DFT results

SiMe2(NMe2)2 adsorbed on bare α-MoO3(010), non-dissociative adsorption, θ = 0.77 nm⁻²; r2SCAN+rVV10 (remark: the gap nearly closes, so it's sensitive to the cell and method; at best metastable, as a reacted form is lower in r2SCAN+rVV10); ΔEc,nl on adsorption (nonlocal dispersion term): -0.46 eV
SiBr4 adsorbed on bare W(110), coverage 0.88 per nm², reacted: split into SiBr (on W) and 3 × Br (on W), 3 Br-Si bonds opened; r2SCAN+rVV10; ΔEc,nl on adsorption (nonlocal dispersion term): -0.89 eV
ClF₃ adsorbed at the bare (100) facet of TiN, coverage 0.86 per nm², reacted: split into Cl (on Ti) and 3 × F (on Ti), 3 Cl-F bonds opened; r2SCAN+rVV10; ΔEc,nl on adsorption (nonlocal dispersion term): -0.22 eV
WCl₆ on p(2×2)-O/Ru(0001), 0.25 ML O in hcp hollows, coverage 0.99 per nm², reacted: split into WCl4 (on O and Ru) and 2 × Cl (on Ru), 2 W-Cl bonds opened; r2SCAN+rVV10; ΔEc,nl on adsorption (nonlocal dispersion term): -1.25 eV